Calculated properties

Formula	System	Theory	Remark	Apparent activation energy relative to the gas-phase reactant [eV]
reaction Rh(EtCp)(chd)* → Rh(chd)* + (EtCp)* on Rh(111) precovered with 10.2 H per nm²	1.57 nm² cell, chd: 1,3-cyclohexadiene	optB88-vdW//rev-vdW-DF2	the same calculation in rev-vdW-DF2 missed its lab check on clean surfaces' barriers; any barrier to entering the layer is left out; DFT didn't follow the whole path; the saddle is mainly another motion than the bond's breaking	-0.79
SiH2I2* → SiH2I* + I* on Br-precovered, Si-terminated Mo3Si(110) (7.4 Br/nm²)	surface cell area 1.35 nm²	rev-vdW-DF2	this method missed its lab check on clean surfaces' barriers; the layer rearranges into a higher form than its reference, and a lower one may exist; any barrier to entering the layer is left out	1.21
the reaction CH3OH* → CH3* + OH* on Mo(110) precovered with 1.8 CH2CHCHCH2 per nm²	1.12 nm² cell	rev-vdW-DF2	this method missed its lab check on clean surfaces' barriers; the layer has a lower arrangement that the search missed; any barrier to entering the layer is left out	0.27
SiCl4(ads) → SiCl3(ads) + Cl(ads) on Si-terminated NbSi2(10-12), CH3-precovered at 6.5 nm⁻²	surface cell area 1.53 nm²	rev-vdW-DF2	this method missed its lab check on clean surfaces' barriers; the barrier may be too high, as the path starts above the reactants' lowest state; the surface itself rearranges; may include a further rebuilding of the surface; the barrier may be too low, as DFT didn't follow the whole path	1.08